First-principles data

Formula; System; Functional; Remark; Si 2p BE(defective) − BE(pristine), initial state only, single atom, higher-valued of 2 kinds of site at 2.7 Å from the defect centre [eV]; Initial-state C 1s BE shift vs. pristine bulk (one atom at 3.4 Å from the defect center, lower-valued of 2 distinct environments there) [eV]; C 1s BE(defective) − BE(pristine), initial state only, single atom, higher-valued of 2 kinds of site at 3.4 Å from the defect centre [eV]; Initial-state Si 2p core-level shift ΔE_B with respect to the perfect crystal for the atom at 3.4 Å from the defect centre [eV]; Initial-state C 1s core-level shift ΔE_B with respect to the perfect crystal for the atom at 3.5 Å from the defect centre [eV]; Initial-state Si 2p core-level shift ΔE_B with respect to the perfect crystal for the atom at 4.0 Å from the defect centre [eV]
4H-SiC; Ti atom occupying a Si lattice site next to a Sc atom occupying a Si lattice site, 4H, q = -1, Si site (4 × C at 1.88–1.89 Å); r²SCAN; such values missed their lab check; -0.41; -0.74; -0.14; -0.48; -1.31; -0.28